DFT results

- ZrPN3 in C2/c, #15, calculated at 600 K: r2SCAN cutoff frequency for 50% of the phonon heat transport 81 cm⁻¹, cutoff frequency for 90% of the phonon heat transport 478 cm⁻¹
- CoP2 in P21/c, #14, calculated at 600 K: r2SCAN cutoff frequency for 50% of the phonon heat transport 153 cm⁻¹, cutoff frequency for 90% of the phonon heat transport 264 cm⁻¹
- CaZrO3 in Cmcm, at 300 K: r2SCAN cutoff frequency for 50% of the phonon heat transport 101 cm⁻¹, cutoff frequency for 90% of the phonon heat transport 302 cm⁻¹
- α-BaAlF5, calculated at 300 K: r2SCAN cutoff frequency for 50% of the phonon heat transport 46 cm⁻¹, cutoff frequency for 90% of the phonon heat transport 299 cm⁻¹
- Pr2O2(CN2) in P-3m1, #164, calculated at 300 K: r2SCAN cutoff frequency for 50% of the phonon heat transport 74 cm⁻¹, cutoff frequency for 90% of the phonon heat transport 157 cm⁻¹
- Sc2TeS2 in Immm, #71, calculated at 600 K: r2SCAN+rVV10 cutoff frequency for 50% of the phonon heat transport 74 cm⁻¹, cutoff frequency for 90% of the phonon heat transport 199 cm⁻¹
- CsCl-type TiRu, calculated at 600 K: r2SCAN cutoff frequency for 50% of the phonon heat transport 166 cm⁻¹, cutoff frequency for 90% of the phonon heat transport 261 cm⁻¹
- KBPO4F in Cc, #9, calculated at 300 K: r2SCAN cutoff frequency for 50% of the phonon heat transport 122 cm⁻¹, cutoff frequency for 90% of the phonon heat transport 548 cm⁻¹
- K2NiF4-type Rb2NiF4, calculated at 300 K: r2SCAN+U cutoff frequency for 50% of the phonon heat transport 40 cm⁻¹, cutoff frequency for 90% of the phonon heat transport 161 cm⁻¹
- Ba2MnTe3 in Pnma, #62, calculated at 300 K: r2SCAN+rVV10 cutoff frequency for 50% of the phonon heat transport 33 cm⁻¹, cutoff frequency for 90% of the phonon heat transport 78 cm⁻¹
- Zr9S2 in I41/amd, #141, calculated at 300 K: r2SCAN cutoff frequency for 50% of the phonon heat transport 47 cm⁻¹, cutoff frequency for 90% of the phonon heat transport 112 cm⁻¹
- HgZnS2 in P-4m2, #115, calculated at 300 K: r2SCAN cutoff frequency for 50% of the phonon heat transport 64 cm⁻¹, cutoff frequency for 90% of the phonon heat transport 132 cm⁻¹
- Na3FeO3 in P21/c, at 300 K: r2SCAN+U cutoff frequency for 50% of the phonon heat transport 61 cm⁻¹, cutoff frequency for 90% of the phonon heat transport 184 cm⁻¹
- BaMg3TiN4 in Cm, #8, calculated at 600 K: r2SCAN cutoff frequency for 50% of the phonon heat transport 77 cm⁻¹, cutoff frequency for 90% of the phonon heat transport 335 cm⁻¹
- double perovskite Sr2TmSbO6, calculated at 600 K: r2SCAN cutoff frequency for 50% of the phonon heat transport 59 cm⁻¹, cutoff frequency for 90% of the phonon heat transport 200 cm⁻¹
- Cd5Te4Se in P3m1, at 300 K: r2SCAN+rVV10 cutoff frequency for 50% of the phonon heat transport 25 cm⁻¹, cutoff frequency for 90% of the phonon heat transport 61 cm⁻¹
- luzonite-type In3GaAs4 in P-43m, #215, calculated at 300 K: r2SCAN+rVV10 cutoff frequency for 50% of the phonon heat transport 39 cm⁻¹, cutoff frequency for 90% of the phonon heat transport 86 cm⁻¹
- Ca2ZnAsP in Cmc21, at 600 K: r2SCAN cutoff frequency for 50% of the phonon heat transport 57 cm⁻¹, cutoff frequency for 90% of the phonon heat transport 161 cm⁻¹
- Sc6WO12 in R-3, #148, calculated at 300 K: r2SCAN cutoff frequency for 50% of the phonon heat transport 66 cm⁻¹, cutoff frequency for 90% of the phonon heat transport 223 cm⁻¹
- Sr2Ag2SbP in P-6m2, at 600 K: r2SCAN+rVV10 cutoff frequency for 50% of the phonon heat transport 37 cm⁻¹, cutoff frequency for 90% of the phonon heat transport 118 cm⁻¹
- Ba4MgSi2N6 in Fddd, at 300 K: r2SCAN cutoff frequency for 50% of the phonon heat transport 88 cm⁻¹, cutoff frequency for 90% of the phonon heat transport 367 cm⁻¹
- Ba8Zr3Sb4O24 in I4/mmm, #139, calculated at 300 K: r2SCAN cutoff frequency for 50% of the phonon heat transport 52 cm⁻¹, cutoff frequency for 90% of the phonon heat transport 190 cm⁻¹
- Pt5Se4 in P21/c, at 300 K: r2SCAN cutoff frequency for 50% of the phonon heat transport 48 cm⁻¹, cutoff frequency for 90% of the phonon heat transport 99 cm⁻¹
- BiBO3 in P21/c, #14, calculated at 600 K: r2SCAN cutoff frequency for 50% of the phonon heat transport 43 cm⁻¹, cutoff frequency for 90% of the phonon heat transport 319 cm⁻¹